Simulation summary

According to r2SCAN meta-GGA, a 2D slab of MoTe₂ has a valence band maximum below the vacuum level of 5.06 eV. At the rVV10 level, a 2D slab of GeSb₂Se₂Te₂ (remark: doubtful) shows a valence band maximum below the vacuum level of 5.94 eV. At the HSEsol level, a 2D slab of GeSe (strained -1.5% along both in-plane axes) shows a valence band maximum below the vacuum level of 4.22 eV. At the GGA-PBE level, a 2D slab of InGaSSe (strained -0.75% along both in-plane axes) (remark: doubtful) shows a valence band maximum below the vacuum level of 5.92 eV. At the GGA-PBEsol level, a 2D slab of GaGe₂SbS₅ (remark: doubtful) shows a valence band maximum below the vacuum level of 5.21 eV. According to GGA-PBEsol, a 2D slab of SnGeSb₄Se₄Te₄ (remark: doubtful) has a valence band maximum below the vacuum level of 4.86 eV. According to GGA-PBEsol, a 2D slab of MoO₃ (strained +2% along both in-plane axes) has a valence band maximum below the vacuum level of 8.61 eV. At the RPBE+D3(BJ) level, a 2D slab of Sn₃MgO₄ (remark: doubtful) shows a valence band maximum below the vacuum level of 4.49 eV. At the GGA-PBEsol level, a 2D slab of MnFeP₂S₆ shows a valence band maximum below the vacuum level of 5.23 eV. According to GGA-PBEsol, a 2D slab of BiSbSeTe₂ (strained +1% along both in-plane axes) (remark: doubtful) has a valence band maximum below the vacuum level of 5.22 eV. According to HSE06 hybrid DFT, a sheet of Mo2S3Se (remark: doubtful) has a valence band maximum below the vacuum level of 6.40 eV. According to GGA-PBEsol, a 2D slab of GaTe (same cell size and shape as GaSe) has a valence band maximum below the vacuum level of 4.30 eV. According to HSE06 hybrid DFT, a 2D slab of ordered Hf₀.₅Zr₀.₅Se₂ (uniaxial Δa/a0 = +1%, with a the shortest lattice vector) has a valence band maximum below the vacuum level of 5.90 eV. At the GGA-PBE level, a sheet of SnSe2 shows a valence band maximum below the vacuum level of 6.05 eV. At the SCAN level, a 2D slab of CrCl₃ (same cell size and shape as CrBr₃) shows a valence band maximum below the vacuum level of 7.76 eV. At the GGA-PBEsol level, a 2D slab of MnBr₂ (remark: not the ground state) shows a valence band maximum below the vacuum level of 5.77 eV. At the r2SCAN meta-GGA level, a 2D slab of W₂MoS₄Se₂ (remark: doubtful) shows a valence band maximum below the vacuum level of 6.01 eV. At the HSE06 hybrid DFT level, a 2D slab of HfSeTe (strained +3% along both in-plane axes) (remark: doubtful) shows a valence band maximum below the vacuum level of 5.15 eV. At the PBE0@PBE level, a 2D slab of WSSe (strained +1.6% along both in-plane axes) (remark: doubtful) shows a valence band maximum below the vacuum level of 6.39 eV. At the GGA-PBEsol level, a 2D slab of MoSTe (strained +3% along both in-plane axes) (remark: doubtful) shows a valence band maximum below the vacuum level of 4.40 eV. At the PBE0@PBE level, a 2D slab of BN shows a valence band maximum below the vacuum level of 7.02 eV. At the GGA-PBEsol level, a sheet of Sn2S3Se (+3% biaxial strain in its plane) (remark: doubtful) shows a valence band maximum below the vacuum level of 6.47 eV. At the GGA-PBE level, a 2D slab of ordered Ge₀.₂₅Sn₀.₇₅O shows a valence band maximum below the vacuum level of 5.27 eV. At the HSE06 hybrid DFT level, a 2D slab of AuCl (strained +1% along both in-plane axes) shows a valence band maximum below the vacuum level of 6.56 eV.